First-principles data

Calculations on adsorbed AlH₂(acac) on Ni₂Al₃(101̄1) with Al termination (acac: acetylacetonate) with detailed balance with unit sticking on RPBE//rev-vdW-DF2 (remark: the same calculation in rev-vdW-DF2 missed its lab check on binding energies; a bond is so stretched that an adsorbate may be little more than its pieces) yield a log10 of the desorption rate constant in s⁻¹ (200 °C) of 4.1, a log10 of the desorption rate constant in s⁻¹ (300 °C) of 6.8 and a log10 of the desorption rate constant in s⁻¹ (400 °C) of 8.8.
Calculations on CH₂CCH₂ adsorbed on Al/Cu-terminated η2-CuAl (001) (b < c < a axis convention) with detailed balance with unit sticking on r2SCAN+rVV10//rev-vdW-DF2 (remark: the same calculation in rev-vdW-DF2 missed its lab check on binding energies) yield a log10 of the desorption rate constant in s⁻¹ (200 °C) of -7.7, a log10 of the desorption rate constant in s⁻¹ (300 °C) of -3.3 and a log10 of the desorption rate constant in s⁻¹ (400 °C) of -0.2.
Calculations on RuF4 adsorbed on Al/Ru-terminated RuAl(110) with detailed balance with unit sticking on RPBE//rev-vdW-DF2 (remark: the same calculation in rev-vdW-DF2 missed its lab check on binding energies; some starts fell apart, so it may be short-lived) yield a log10 of the desorption rate constant in s⁻¹ (200 °C) of -19.0, a log10 of the desorption rate constant in s⁻¹ (300 °C) of -12.4 and a log10 of the desorption rate constant in s⁻¹ (400 °C) of -7.9.
With detailed balance with unit sticking on r2SCAN+rVV10//rev-vdW-DF2, we obtain for Al(CH₃O)(CH₃)₂* on Al-terminated D0₂₃ (tI16) ZrAl₃(110) (remark: the same calculation in rev-vdW-DF2 missed its lab check on binding energies; some starts fell apart, so it may be short-lived) a log10 of the desorption rate constant in s⁻¹ (200 °C) of -3.5, a log10 of the desorption rate constant in s⁻¹ (300 °C) of 0.3 and a log10 of the desorption rate constant in s⁻¹ (400 °C) of 3.0.
Calculations on Al(hfac)I2 adsorbed on Al/Cu-terminated θ-CuAl2(101) (hfac: hexafluoroacetylacetonate) with detailed balance with unit sticking on optB88-vdW//rev-vdW-DF2 (remark: the same calculation in rev-vdW-DF2 missed its lab check on binding energies; some starts fell apart, so it may be short-lived) yield a log10 of the desorption rate constant in s⁻¹ (200 °C) of -2.8, a log10 of the desorption rate constant in s⁻¹ (300 °C) of 0.9 and a log10 of the desorption rate constant in s⁻¹ (400 °C) of 3.5.
With detailed balance with unit sticking on RPBE//rev-vdW-DF2, we obtain for Al(acac)I2 adsorbed on Al-terminated NiAl(100) (acac: acetylacetonate) (remark: the same calculation in rev-vdW-DF2 missed its lab check on binding energies) a log10 of the desorption rate constant in s⁻¹ (200 °C) of 1.4, a log10 of the desorption rate constant in s⁻¹ (300 °C) of 4.5 and a log10 of the desorption rate constant in s⁻¹ (400 °C) of 6.7.